Calculated properties

- HfO2 (Pca21), interstitial H, charge 0, spin 1/2, about C1 symmetry, nucleus: O with 4 Hf at 2.11 to 2.27 Å, 2.62 Å from the atom with the most spin: HSE06 hybrid DFT (remark: this charge is never the stable one; the electron may be partly the host's own) ¹⁷O HFC principal value Aii (lowest in magnitude) -14.5 MHz, ¹⁷O HFC principal value Aii (second largest in magnitude) -14.7 MHz, largest-magnitude principal value of the ¹⁷O hyperfine tensor -40.2 MHz, A_iso^core(¹⁷O) 6.22 MHz